We ran transition-state theory on optB88-vdW//r2SCAN+rVV10 on pyrrole adsorbed on W(110) (clean surface) (simulation cell cross-section 1.13 nm²) (remark: not checked against measurements) and found that its activation energy for molecular desorption from the Arrhenius equation at 250 °C is 2.17 eV, its log10 of the molecular desorption rate constant in s⁻¹ at 150 °C is -7.2, its log10 of the molecular desorption rate constant in s⁻¹ at 250 °C is -2.2, its log10 of the molecular desorption rate constant in s⁻¹ at 350 °C is 1.1 and its log10 of the molecular desorption rate constant in s⁻¹ at 450 °C is 3.5. When MoCl5 adsorbed on a full inhibitor layer of hexafluoroacetylacetone (enol) (bound by Hhfac → C5HO2F6* + ½ H2; 2.8 per nm²), less one molecule per cell, on bare TiN(100) (1.78 nm² cell) is calculated with transition-state theory on r2SCAN+rVV10 (remark: not checked against measurements; its electronic state is in doubt; with estimated vibrations), the activation energy for molecular desorption from the Arrhenius equation at 400 °C is 4.61 eV, the log10 of the pre-exponential for desorption of the adsorbed molecule without reaction, in s⁻¹, at 400 °C is 19.3, the log10 of the molecular desorption rate constant in s⁻¹ at 250 °C is -25.1, the log10 of the molecular desorption rate constant in s⁻¹ at 400 °C is -15.2 and the log10 of the molecular desorption rate constant in s⁻¹ at 550 °C is -8.9. We ran transition-state theory on rev-vdW-DF2//r2SCAN+rVV10 on aniline adsorbed on AlN(0001) with three NH$_{2}$ and one NH$_{3}$ per four surface Al atoms (simulation cell cross-section 1.00 nm²) (remark: not checked against measurements; the polar slab has an unscreened field) and found that its activation energy for molecular desorption from the Arrhenius equation at 250 °C is 0.45 eV, its log10 of the molecular desorption rate constant in s⁻¹ at 150 °C is 11.2, its log10 of the molecular desorption rate constant in s⁻¹ at 250 °C is 12.3 and its log10 of the molecular desorption rate constant in s⁻¹ at 350 °C is 13.0. We ran transition-state theory on optB88-vdW//r2SCAN+rVV10 on Mo(C6H6)2 adsorbed on a full inhibitor layer of aniline (bound by aniline → C6H6N* + ½ H2; 2.6 per nm²) on bare Mo(110) (1.54 nm² cell) (remark: not checked against measurements; a structure isn't fully relaxed; with estimated vibrations) and found that its activation energy for molecular desorption from the Arrhenius equation at 250 °C is 0.60 eV, its log10 of the molecular desorption rate constant in s⁻¹ at 150 °C is 9.3, its log10 of the molecular desorption rate constant in s⁻¹ at 250 °C is 10.7 and its log10 of the molecular desorption rate constant in s⁻¹ at 350 °C is 11.6. When HfCl4 adsorbed on a full inhibitor layer of butylamine (bound by BuNH2 + OH* → C4H10N* + H2O; 4.2 per nm²), less one molecule per cell, on amorphous HfO$_{2}$ surface bearing 6.7 OH groups per nm² (simulation cell cross-section 1.19 nm²) is calculated with transition-state theory on r2SCAN+rVV10 (remark: not checked against measurements; one patch of a glass that a learned potential made; with estimated vibrations), the activation energy for molecular desorption from the Arrhenius equation at 250 °C is 1.98 eV, the log10 of the pre-exponential for desorption of the adsorbed molecule without reaction, in s⁻¹, at 250 °C is 17.2, the log10 of the molecular desorption rate constant in s⁻¹ at 150 °C is -6.5, the log10 of the molecular desorption rate constant in s⁻¹ at 250 °C is -1.9 and the log10 of the molecular desorption rate constant in s⁻¹ at 350 °C is 1.1. We ran transition-state theory on r2SCAN+rVV10 on bis(cyclopentadienyl)ruthenium adsorbed on a full inhibitor layer of bis(dimethylamino)dimethylsilane (bound by SiMe2(NMe2)2 + H* → SiC4H12N* + C2H7N; 0.7 per nm²) on SiOCH model surface of methylated a-SiO$_{2}$ (2.8 Si-CH$_{3}$/nm², 1.4 OH/nm²) (simulation cell cross-section 1.45 nm²) (remark: not checked against measurements; one patch of a glass that a learned potential made; the slab may have a lower form; with estimated vibrations) and found that its activation energy for molecular desorption from the Arrhenius equation at 250 °C is 0.51 eV, its log10 of the pre-exponential for desorption of the adsorbed molecule without reaction, in s⁻¹, at 250 °C is 16.3, its log10 of the molecular desorption rate constant in s⁻¹ at 150 °C is 10.2, its log10 of the molecular desorption rate constant in s⁻¹ at 250 °C is 11.4 and its log10 of the molecular desorption rate constant in s⁻¹ at 350 °C is 12.2. When HfCl4 adsorbed on a full inhibitor layer of 2,2,6,6-tetramethyl-3,5-heptanedione (enol) (bound by Hthd + NH2* → C11H19O2* + NH3; 1.7 per nm²), less one molecule per cell, on amorphous Si3N4 with 4.3 NH2 and 4.3 NH per nm² (1.16 nm² cell) is calculated with transition-state theory on rev-vdW-DF2//r2SCAN+rVV10 (remark: not checked against measurements; one patch of a glass that a learned potential made; the reference layer relaxed to a lower form; the slab has a lower form; with estimated vibrations), the activation energy for molecular desorption from the Arrhenius equation at 250 °C is 1.67 eV, the log10 of the molecular desorption rate constant in s⁻¹ at 150 °C is -1.8, the log10 of the molecular desorption rate constant in s⁻¹ at 250 °C is 2.0 and the log10 of the molecular desorption rate constant in s⁻¹ at 350 °C is 4.5. We ran transition-state theory on rev-vdW-DF2//r2SCAN+rVV10 on MoCl5 adsorbed on a full inhibitor layer of trimethoxy(propyl)silane (bound by Si(nPr)(OMe)3 → SiC6H15O3* + ½ H2; 1.9 per nm²), less one molecule per cell, on Ru(0001) (clean surface) (simulation cell cross-section 1.57 nm²) (remark: not checked against measurements; with estimated vibrations) and found that its activation energy for molecular desorption from the Arrhenius equation at 400 °C is 5.37 eV, its log10 of the molecular desorption rate constant in s⁻¹ at 250 °C is -33.1, its log10 of the molecular desorption rate constant in s⁻¹ at 400 °C is -21.6 and its log10 of the molecular desorption rate constant in s⁻¹ at 550 °C is -14.3. When Mo(CO)6 adsorbed on a full inhibitor layer of 1,2,4-triazole (bound by triazole + OH* → C2H2N3* + H2O; 2.7 per nm²), less one molecule per cell, on amorphous Al$_{2}$O$_{3}$ surface bearing 7.2 OH groups per nm² (simulation cell cross-section 1.11 nm²) is calculated with transition-state theory on ωB97M-V//r2SCAN+rVV10 (remark: not checked against measurements; one patch of a glass that a learned potential made; the slab has a lower form; with estimated vibrations), the activation energy for molecular desorption from the Arrhenius equation at 250 °C is 0.57 eV, the log10 of the molecular desorption rate constant in s⁻¹ at 150 °C is 9.6, the log10 of the molecular desorption rate constant in s⁻¹ at 250 °C is 10.9 and the log10 of the molecular desorption rate constant in s⁻¹ at 350 °C is 11.8. When butylphosphonic acid adsorbed on amorphous TiO$_{2}$ surface bearing 4.1 OH groups per nm² (simulation cell cross-section 1.46 nm²) is calculated with transition-state theory on ωB97M-V//r2SCAN+rVV10 (remark: not checked against measurements; one patch of a glass that a learned potential made), the activation energy for molecular desorption from the Arrhenius equation at 250 °C is 2.10 eV, the log10 of the molecular desorption rate constant in s⁻¹ at 150 °C is -3.9, the log10 of the molecular desorption rate constant in s⁻¹ at 250 °C is 0.9, the log10 of the molecular desorption rate constant in s⁻¹ at 350 °C is 4.1 and the log10 of the molecular desorption rate constant in s⁻¹ at 450 °C is 6.4. When tetrakis(dimethylamido)zirconium adsorbed on Cu(111) (clean surface) (simulation cell cross-section 0.88 nm²) is calculated with transition-state theory on optB88-vdW//r2SCAN+rVV10 (remark: not checked against measurements; crowded by its periodic images), the activation energy for molecular desorption from the Arrhenius equation at 250 °C is 1.60 eV, the log10 of the molecular desorption rate constant in s⁻¹ at 150 °C is 3.4, the log10 of the molecular desorption rate constant in s⁻¹ at 250 °C is 7.1, the log10 of the molecular desorption rate constant in s⁻¹ at 350 °C is 9.6 and the log10 of the molecular desorption rate constant in s⁻¹ at 450 °C is 11.3. We ran transition-state theory on rev-vdW-DF2//r2SCAN+rVV10 on acetic acid adsorbed on amorphous Ta2O5 with 4.7 OH per nm² (1.27 nm² cell) (remark: not checked against measurements; one patch of a glass that a learned potential made; the slab has a lower form) and found that its activation energy for molecular desorption from the Arrhenius equation at 250 °C is 1.37 eV, its log10 of the molecular desorption rate constant in s⁻¹ at 150 °C is 1.8, its log10 of the molecular desorption rate constant in s⁻¹ at 250 °C is 5.0, its log10 of the molecular desorption rate constant in s⁻¹ at 350 °C is 7.1 and its log10 of the molecular desorption rate constant in s⁻¹ at 450 °C is 8.6.